Within r2SCAN+U, Li4Co3Sn3Sb2O16 (Cm) is found to have an average Bader charge of Li of 0.90 e, an average Bader charge of Co of 1.38 e, an average Bader charge of Sn of 2.53 e, an average Bader charge of Sb of 3.00 e and an average Bader charge of O of -1.33 e. orthorhombic YPd2Zn (Pmmn) was studied in DFT-r2SCAN, where its formation energy per atom equals -0.77 eV atom⁻¹. Within DFT-r2SCAN, orthorhombic Ti3Ni3Pt2 (Pmmm) is found to have a mean ε2 over 800–2500 nm (interband only, no Drude term) of 41. tetragonal LaAu2AlGe (P4/nmm) was studied in DFT-r2SCAN, where its unscreened Drude plasma energy equals 4.82 eV, its smallest principal value of unscreened ħω_p equals 4.57 eV, its position of the lowest plasmon resonance equals 13.05 eV, its solar absorptance at zero transmittance equals 43 %, its T_lum (film thickness 10 nm) equals 27 % and its width of the energy range where the principal components of Re ε differ in sign equals 0.00 eV. hexagonal SrIr2In9 (P6/mmm) was studied in DFT-r2SCAN, where its density of states at the Fermi level equals 0.18 per eV per atom. Within r2SCAN+rVV10, trigonal CsHgScCl6 (P312) is found to have a per-atom electron population of the occupied Cs(5p) states of 6.0, a Cs 5p-band center vs. VBM (occupied states) of -6.10 eV, a per-atom electron population of the occupied Hg(5d) states of 10, a Hg 5d-band center vs. VBM (occupied states) of -4.95 eV, a per-atom electron population of the occupied Sc(3d) states of 1.5 and a per-atom electron population of the occupied Cl(3p) states of 5.6. ScZr5Ga3 (P63/mcm) was studied in DFT-r2SCAN, where its V/N equals 20.0 Å³ per atom. tetragonal Er2Mg (I4/mmm) was studied in DFT-r2SCAN, where its mean ε2 over 800–2500 nm (interband only, no Drude term) equals 33. Within DFT-r2SCAN, hexagonal La3MnIn3Ge2 (P-62m) is found to have a logarithmic volume derivative of the magnetic moment of 0.44 and a K of 65.1 GPa. PbCrReO6 (P312) was studied in r2SCAN+U, where its V/N equals 13.4 Å³ per atom. cubic Y4AgAl12 (Im-3m) was studied in DFT-r2SCAN, where its density of states at the Fermi level equals 0.33 per eV per atom. Within DFT-r2SCAN, orthorhombic YbNiIn4 (Cmcm) is found to have a formation energy per atom of -0.40 eV atom⁻¹.